| formula | system | functional | remark | 0 K thermochemical limit for the reaction [eV] |
|---|---|---|---|---|
| gas-phase dissociative ionization e⁻ + MoCl(PMe3) → MoCl⁺ + PMe3 + 2 e⁻ | - | PBE0-D3(BJ)//ωB97X-D3(BJ) | not checked against measurements | 9.89 |
| SnH₃⁻ + SH channel of dissociative attachment to SnH₃(SH) in the gas phase | - | r2SCAN-D4//ωB97X-D3(BJ) | not checked against measurements | 1.15 |
| gas-phase DEA channel ZrCl₄(py) + e⁻ → Cl⁻ + ZrCl₃(py) | py: pyridine | ωB97M-V//ωB97X-D3(BJ) | not checked against measurements | 1.05 |
| gas-phase dissociative ionization e⁻ + MoCp(CO) → MoCp⁺ + CO + 2 e⁻ | - | PBE0-D3(BJ)//ωB97X-D3(BJ) | not checked against measurements; a ground state's spin is unsure | 8.14 |